Task: estimate the r2SCAN result for Ti2TaNi9 (P4/mmm).
Answer: mean imaginary dielectric constant ε₂ due to interband transitions at wavelengths of 800 to 2500 nm 21

Q: What does r2SCAN give for Sr2Cu4AgAs3 (P-4m2)?
A: The mean imaginary dielectric constant ε₂ due to interband transitions at wavelengths of 800 to 2500 nm is 14.

Q: What does r2SCAN give for Ca2Ru2SnSi (P4mm)?
A: The mean imaginary dielectric constant ε₂ due to interband transitions at wavelengths of 800 to 2500 nm is 21.

Q: What does r2SCAN give for ScHfGa4 (Immm)?
A: The mean imaginary dielectric constant ε₂ due to interband transitions at wavelengths of 800 to 2500 nm is 32.

Q: What does r²SCAN+rVV10 give for Ba2Sb2Te (I4/mmm)?
A: The mean imaginary dielectric constant ε₂ due to interband transitions at wavelengths of 800 to 2500 nm is 6.0.

Task: estimate the r2SCAN result for La2Au4ZnBi (P-3m1).
Answer: mean imaginary dielectric constant ε₂ due to interband transitions at wavelengths of 800 to 2500 nm 38

Q: What does r2SCAN give for TbRuGe (Pnma)?
A: The mean imaginary dielectric constant ε₂ due to interband transitions at wavelengths of 800 to 2500 nm is 27.

Q: What does r2SCAN give for CeEu2Si4 (Immm)?
A: The mean imaginary dielectric constant ε₂ due to interband transitions at wavelengths of 800 to 2500 nm is 29.